The band of the Si-O stretch of OH bonded to Si (mixed with the motion of the slab's own bonds; bend of OH bonded to Ge; 6 modes per cell) at the reacting site before the step Ge-O-H* + HfCl4 → Ge-O-HfCl3* + HCl (earlier: GeCl4 binds at O-H and loses Cl as HCl, then H2O replaces the grafted group's Cl with OH, releasing HCl (three times)) on alpha-cristobalite SiO2 (101) surface carrying 4.9 × 10¹⁴ single silanols/cm² (1.6 nm² cell) was studied in DFT-PBEsol (remark: not checked against measurements), where its per-cell infrared absorption intensity for light polarized normal to the surface equals 300 km/mol.
Within DFT-PBEsol, the band of the bend of CH bonded to two C and Rh (mixed with the C-C stretch of CH bonded to two C and Rh; the 3rd highest in wavenumber of 6 such; 2 modes per cell) at the reacting site before the step C5H5* + H* → CpH (earlier: CpH dissociates at a bond to H) on bare Rh(111) surface (1.0 nm² cell) (remark: such values missed their lab check in r2SCAN+rVV10) is found to have a harmonic vibrational frequency (intensity-weighted average) of 1019 cm^-1.